orthorhombic francium yttrium copper sulfide (FrYCuS$_{3}$) (space group Cmcm, No. 63)
functional: r2SCAN+rVV10
density of states at the Fermi level with spin-orbit coupling: 0.36 per eV per atom

SrIrPdAl5 (space group Imm2)
functional: r2SCAN meta-GGA
density of states at the Fermi level with spin-orbit coupling: 0.40 per eV per atom

hexagonal magnesium antimonide (Mg$_{15}$Sb) (space group P-6m2, No. 187)
functional: r2SCAN meta-GGA
density of states at the Fermi level with spin-orbit coupling: 0.35 per eV per atom

monoclinic intermetallic Ba$_{8}$RhPt$_{2}$Zn (space group P2/m, No. 10)
functional: r2SCAN meta-GGA
density of states at the Fermi level with spin-orbit coupling: 0.53 per eV per atom

tetragonal zirconium cobalt platinum silicide (Zr$_{2}$CoPt$_{3}$Si$_{4}$) (space group P-4m2, No. 115)
functional: r2SCAN meta-GGA
density of states at the Fermi level with spin-orbit coupling: 0.17 per eV per atom
cohesive energy with SOC: 5.93 eV atom⁻¹

Hf2TiAs3 (space group P-3m1)
functional: r2SCAN meta-GGA
density of states at the Fermi level with spin-orbit coupling: 0.43 per eV per atom

monoclinic La$_{3}$Te$_{2}$S (space group C2/m, No. 12)
functional: r2SCAN+rVV10
density of states at the Fermi level with spin-orbit coupling: 0.43 per eV per atom

tetragonal cerium palladium copper antimonide (Ce$_{2}$PdCuSb$_{4}$) (space group P-4m2, No. 115)
functional: r2SCAN+rVV10
density of states at the Fermi level with spin-orbit coupling: 0.67 per eV per atom

tetragonal intermetallic NbW$_{6}$Mo (space group P4/mmm, No. 123)
functional: r2SCAN meta-GGA
density of states at the Fermi level with spin-orbit coupling: 0.35 per eV per atom

Cu4Au3Al (space group Immm)
functional: r2SCAN meta-GGA
density of states at the Fermi level with spin-orbit coupling: 0.24 per eV per atom

rhombohedral Hf$_{4}$ZnC$_{2}$N (space group R-3m, No. 166)
functional: r2SCAN meta-GGA
density of states at the Fermi level with spin-orbit coupling: 0.23 per eV per atom
cohesive energy with SOC: 6.81 eV atom⁻¹

rhombohedral TaSe$_{2}$ (tantalum diselenide) (space group R-3m, No. 166)
functional: r2SCAN+rVV10
density of states at the Fermi level with spin-orbit coupling: 0.55 per eV per atom